Calculated properties

## amorphous SiO2 with 4.1 OH per nm², band of the bend of OH bonded to Si (mixed with the Si-O stretch of OH bonded to Si; motion of the slab's own bonds; the lower in wavenumber of 2 such; one mode per cell) at the reacting site before the step O-H* + Si(nPr)Cl3 → O-Si(nPr)Cl2* + HCl, 1.5 nm² cell
PBEsol results
remark: such values missed their lab check in r2SCAN+rVV10; one small patch, and a learned potential made the glass; less sure, as it couples to atoms that were held
harmonic wavenumber: 812 1/cm